Compound & Symmetry & System & Theory & Remark & Result \\
\hline
AuFeIBr3 & P1 & - & rev-vdW-DF2 & - & magnetic moment 0.00 μ_B/atom \\
RbPtF6 & R-3m & - & optPBE-vdW & - & density of states N(E) averaged over approximately E_F ± 0.2 eV 1.493 states/eV per atom \\
C11H20N2O3 & P1 & - & HSE06+D3(BJ) & - & theoretical lowest direct band-gap energy E_dir 6.461 eV \\
GaAlSe2 & P-6m2 & -3% biaxial strain in the (0001) plane & rMGGAC & - & photon energy at which the absorption coefficient reaches 10 μm⁻¹ 3.220 eV; reflectivity at 589 nm 20.49 %; n(589 nm) 2.654; 589 nm extinction coefficient 0.000; n(193 nm) 2.588; 193 nm extinction coefficient 2.005 \\
HgF & I4/mmm & at p = 1.5 GPa & RS-DDH & - & theoretical lowest direct band-gap energy E_dir 3.939 eV \\
MnCoGe & I4mm & - & r²SCAN & doubtful: it relaxed to a cell whose proportions differ from the given one's by over 8% & cell volume per atom 13.2 Å³/atom \\
ErAgTe2 & P-42_1m & at p = 1 GPa & GGA-PBEsol & doubtful & c-axis length 4.682 angstrom \\
CaCoF5 & C2/m & - & r²SCAN & - & E_form -3.05 eV/atom \\
C8H26Al2N4 & P-1 & at p = 3 GPa & GW (G0W0 from PBE) & - & theoretical band gap 5.96 eV \\
Sc2SnSb & Cmcm & - & MACE-MPA-0 (machine-learned potential) & without LO-TO splitting & top zone-centre optical mode 223 cm^-1 \\
1T-NbS2 & P-3m1 & -1.5% uniaxial strain along [0001] & rev-vdW-DF2 & - & cell volume per atom 18.6 Å³/atom \\
Ca6SbP5 & P31m & - & r²SCAN & - & E_form -1.20 eV/atom \\
Lu2ScAlO6 & C2/m & - & DD-r2SCANH & - & theoretical band gap 6.63 eV \\
Ag3P11 & Cm & - & revTPSS & - & CBM effective mass 0.48 m_0 \\
Ag4SiGeS6 & Cm & at p = 2 GPa & GGA-PBEsol & - & hole effective mass m_h* harmonically averaged over directions 0.846 m_0 \\
Rb2MoWCl12 & R-3m & - & r²SCAN & - & magnetic moment 0.12 μ_B/atom \\
Fe4Ni3 & I4/mmm & uniaxial strain ∥ [001]: -2.4% & r²SCAN & - & lattice parameter a 2.514 angstrom; c-axis length 24.86 angstrom; ρ 8.441 g/cm³; average nearest-neighbor distance ⟨d_NN⟩ 2.476 angstrom; d_min(Ni–first shell) 2.454 angstrom; longest Ni–neighbour distance in the first coordination sphere 2.514 angstrom \\
Ge7Si5 & Pm & - & MS-PBEl & - & hole effective mass m_h* harmonically averaged over directions 0.158 m_0 \\
WNi7 & I4/mmm & - & HSE & - & density of states N(E) averaged over approximately E_F ± 0.2 eV 0.501 states/eV per atom \\
FeZn2InN & P4/mmm & - & GGA-PBEsol & not the ground state & E_form 0.28 eV/atom \\
BaIn6Si2 & P4/mmm & with the lattice vectors of BaIn6Al2 & r2SCAN+SOC & - & density of states N(E) averaged over approximately E_F ± 0.2 eV 0.482 states/eV per atom \\
TaW2Mo3 & I4/mmm & - & r2SCAN+SOC & - & density of states N(E) averaged over approximately E_F ± 0.4 eV 0.425 states/eV per atom \\
RhGa2Al6 & P-62m & - & HSE03+SOC & - & cell volume per atom 16.4 Å³/atom \\
Na3Ag3As2 & R-3m & - & HSE & - & theoretical band gap 0.87 eV \\
Ru3ZnSi2 & P4/mmm & - & GGA-PBEsol & - & E_form -0.51 eV/atom \\
PbSi3C2Ge2 & P-4m2 & on the lattice of SnSi3C2Ge2 & HSE & - & density of states N(E) averaged over approximately E_F ± 0.2 eV 0.143 states/eV per atom \\
TiPtIn & P-62m & - & MACE-MPA-0 (machine-learned potential) & - & second-order elastic constant C44 48.60 GPa; VRH Poisson's ratio 0.369; v_L (polycrystal) 4.214 km/s; shear sound speed (polycrystalline) 1.920 km/s; Debye temperature derived from elastic moduli 246.1 K \\
Bi5SnS5 & C2/m & - & r²SCAN & - & average nearest-neighbor distance at the 6-coordinate Sn site 2.987 angstrom \\
Ta2TiVC3 & Cm & - & r²SCAN & - & ρ 10.09 g/cm³; average nearest-neighbor distance ⟨d_NN⟩ 2.086 angstrom; lattice parameter a 10.30 angstrom; b lattice parameter 3.098 angstrom; c-axis length 5.261 angstrom; conventional unit cell angle β 103.2 degrees \\
C4Br2F6Te & C2/c & at p = 1.5 GPa & HSE06+D3 & - & lattice parameter a 9.212 angstrom; b lattice parameter 10.76 angstrom; c-axis length 9.111 angstrom; ρ 3.426 g/cm³; average nearest-neighbor distance ⟨d_NN⟩ 1.583 angstrom; d_min(F–first shell) 1.306 angstrom \\
Mg3Cd2HgTe6 & Cm & -3% uniaxial strain along [100] & vdW-DF2 & - & CBM effective mass 0.09 m_0 \\
NbRu2Zn & Fm-3m & - & HSEsol & - & density of states N(E) averaged over approximately E_F ± 0.2 eV 0.622 states/eV per atom; ⟨v_F⟩ 4.604 10⁵ m/s; G_VRH 103.7 GPa; isotropic Young's modulus in the Voigt–Reuss–Hill (VRH) scheme 274.4 GPa; second-order elastic constant C11 365.9 GPa; second-order elastic constant C12 204.4 GPa \\